First-principles data

Within DFT-r2SCAN, Mn6NiPt (P4/mmm) is found to have a D(EF) of 0.42 per eV per atom.
HfPdAgAl (F-43m) was studied in DFT-r2SCAN, where its D(EF) equals 0.36 per eV per atom.
Within DFT-r2SCAN, GaZn₂PtY (Imm2) is found to have a D(EF) of 0.46 per eV per atom.
ZnIr₂Y₄ (R3̄m) was studied in DFT-r2SCAN, where its D(EF) equals 0.67 per eV per atom.
Ir₄MnNb₃ (Pmma) was studied in DFT-r2SCAN, where its D(EF) equals 0.63 per eV per atom.
VTiCAs (P3̄m1) was studied in DFT-r2SCAN, where its D(EF) equals 0.25 per eV per atom.
Within DFT-r2SCAN, EuAs₂O₆ (P3̄1m) is found to have a D(EF) of 0.25 per eV per atom.
Ir₄Nb₃Ti (P4/mmm) was studied in DFT-r2SCAN, where its D(EF) equals 0.69 per eV per atom.